Simulation summary

CaCeZr2O7 (Imma), +3% biaxial strain in the (100) plane
functional: GGA-PBE
longest Ce bond length in the first coordination shell: 2.659 Å
(100) out-of-plane strain: -1.773 %